Computed values

1. In5Al3P8 [Cm]: MACE-MPA-0 (machine-learned potential) shear modulus (VRH average) 35.15 GPa, Hill-averaged Young's modulus 92.01 GPa, Poisson's ratio (Hill) 0.309, Vickers hardness (empirical model) 5.307 GPa, longitudinal wave velocity of the polycrystalline aggregate 5.734 km s⁻¹, transverse wave speed c_T in a polycrystalline solid 3.016 km s⁻¹
2. CsLiZnSe₂ [I-4m2, #119]: PET-OMAD-S (machine-learned potential) shear modulus (VRH average) 20.02 GPa, Hill-averaged Young's modulus 48.82 GPa, second-order elastic constant C11 63.59 GPa, second-order elastic constant C12 11.48 GPa, second-order elastic constant C13 15.60 GPa, second-order elastic constant C33 49.46 GPa
3. half-Heusler LiMgBi: PET-OMAD-S (machine-learned potential) shear modulus (VRH average) 20.83 GPa, Hill-averaged Young's modulus 50.95 GPa, second-order elastic constant C11 52.87 GPa, second-order elastic constant C12 19.52 GPa, second-order elastic constant C44 24.18 GPa, Poisson's ratio (Hill) 0.223
4. ZrV₂CuN [P4/mmm, #123]: PET-OMAD-S (machine-learned potential) shear modulus (VRH average) 68.64 GPa, Hill-averaged Young's modulus 183.5 GPa, second-order elastic constant C11 348.2 GPa, second-order elastic constant C12 161.5 GPa, second-order elastic constant C13 74.14 GPa, second-order elastic constant C33 375.2 GPa
5. NaLiTe [P4₂/mmc, #131]: PET-MAD-S 1.6 (machine-learned potential) shear modulus (VRH average) 11.58 GPa, Hill-averaged Young's modulus 29.88 GPa, second-order elastic constant C11 42.07 GPa, second-order elastic constant C12 13.82 GPa, second-order elastic constant C13 15.48 GPa, second-order elastic constant C33 40.08 GPa
6. AlGa3SbAs3 [Pm]: DFT (PBEsol) shear modulus (VRH average) 37.69 GPa, Hill-averaged Young's modulus 94.70 GPa, Poisson's ratio (Hill) 0.256, Vickers hardness (empirical model) 5.691 GPa, longitudinal wave velocity of the polycrystalline aggregate 4.786 km s⁻¹
7. ZnCN₂ (zinc cyanamide) [R-3m, #166]: DFT-LDA shear modulus (VRH average) 32.10 GPa, Hill-averaged Young's modulus 89.58 GPa, second-order elastic constant C11 184.7 GPa, second-order elastic constant C12 77.38 GPa, second-order elastic constant C13 103.0 GPa
8. Cd₃Pt₄Ag [I4/mmm, #139]: PET-OMAD-S (machine-learned potential) shear modulus (VRH average) 49.97 GPa, Hill-averaged Young's modulus 136.1 GPa, second-order elastic constant C11 210.3 GPa, second-order elastic constant C12 125.0 GPa, second-order elastic constant C13 150.2 GPa, second-order elastic constant C33 209.6 GPa
9. HfZn2Sb [I-4m2]: MACE-MPA-0 (machine-learned potential) shear modulus (VRH average) 59.53 GPa, Hill-averaged Young's modulus 151.0 GPa, second-order elastic constant C11 161.8 GPa, second-order elastic constant C12 103.4 GPa, second-order elastic constant C13 62.26 GPa, second-order elastic constant C33 200.0 GPa
10. CaPtBN [P4/nmm, #129]: PET-OMAD-S (machine-learned potential) shear modulus (VRH average) 67.79 GPa, Hill-averaged Young's modulus 176.2 GPa, second-order elastic constant C11 211.7 GPa, second-order elastic constant C12 128.0 GPa, second-order elastic constant C13 92.15 GPa, second-order elastic constant C33 273.9 GPa
11. Sr₃Ga₂SnPb [Imm2, #44]: PET-OMAD-S (machine-learned potential) shear modulus (VRH average) 21.96 GPa, Hill-averaged Young's modulus 54.23 GPa, Poisson's ratio (Hill) 0.235, longitudinal wave velocity of the polycrystalline aggregate 3.346 km s⁻¹, transverse wave speed c_T in a polycrystalline solid 1.970 km s⁻¹, θ_D from elastic constants 208.0 K
12. TaVSi4 [Cm]: PET-MAD-S 1.6 (machine-learned potential) (remark: doubtful: the cell is unstable against strain in DFT) shear modulus (VRH average) 65.74 GPa, Hill-averaged Young's modulus 169.0 GPa, Poisson's ratio (Hill) 0.286, longitudinal wave velocity of the polycrystalline aggregate 5.888 km s⁻¹, transverse wave speed c_T in a polycrystalline solid 3.225 km s⁻¹, θ_D from elastic constants 433.4 K
13. WRu₅Si₄ [P4/mmm, #123]: DFT (PBEsol) shear modulus (VRH average) 124.0 GPa, Hill-averaged Young's modulus 325.7 GPa, second-order elastic constant C11 544.8 GPa, second-order elastic constant C12 146.8 GPa, second-order elastic constant C13 185.0 GPa, second-order elastic constant C33 489.7 GPa
14. Al₃InN₄ [P-43m, #215]: DFT (PBEsol) shear modulus (VRH average) 96.26 GPa, Hill-averaged Young's modulus 245.7 GPa, max. Γ phonon freq. (computed cell) 674.4 1/cm, ΔE_mix vs. F-43m AlN and F-43m InN 48.87 meV atom⁻¹, Poisson's ratio (Hill) 0.276, Vickers hardness (empirical model) 14.54 GPa
15. Hg₈SeTe₇ [P-42m, #111]: PET-MAD-S 1.6 (machine-learned potential) shear modulus (VRH average) 11.03 GPa, Hill-averaged Young's modulus 30.24 GPa, second-order elastic constant C11 45.76 GPa, second-order elastic constant C12 35.61 GPa, second-order elastic constant C13 35.71 GPa, second-order elastic constant C33 46.91 GPa
16. ScNiRh₂B₂ [Cccm, #66]: PET-OMat-S (machine-learned potential) shear modulus (VRH average) 105.0 GPa, Hill-averaged Young's modulus 269.8 GPa, max. Γ phonon freq. (computed cell) 735.7 1/cm, Poisson's ratio (Hill) 0.285, longitudinal wave velocity of the polycrystalline aggregate 6.776 km s⁻¹, transverse wave speed c_T in a polycrystalline solid 3.716 km s⁻¹